wurtzite gallium nitride (space group No. 186), In_Ga–Ca_Ga pair, charge 0, spin 1/2, about C1 symmetry, nucleus: Ga with 4 N at 1.93 to 1.95 Å, 4.66 Å from the atom with the most spin
functional: PBEsol on HSE06 geometries
remark: the isotropic part lacks core polarization
A_iso(⁶⁹Ga): -11.8 MHz
axial hyperfine coupling constant b of ⁶⁹Ga (with A∥ = a + 2b): 2.69 MHz